Simulation summary

Within DFT (PBEsol), Co impurity at the fcc Ir Σ9 (221)[1-10] symmetric tilt GB (solute in place of Ir, solute density per area 2.25 nm⁻²) is found to have a moment on the Co solute atom of 1.60 μB.

Within DFT-LDA, substitutional Co on the Ru site of the Σ9(221)[1-10] symmetric tilt grain boundary in CsCl-type RuAl (solute coverage of 1.25 nm⁻²) is found to have a moment on the Co solute atom of 0.94 μB.